DFT-LDA predicts that the neutral W vacancy (VW) (next to 6 S) in hexagonal WSSe (No. 187) (24-atom cell) has a calculated energy separation between the highest filled and lowest empty states of 0.000 eV.